Calculated properties

Na₂NiSi₁₇ in Imma, No. 74 | DFT-HSE06 | D_calc: 2.45 g cm⁻³ | energy above the lowest-energy combination of other phases: 43 meV per atom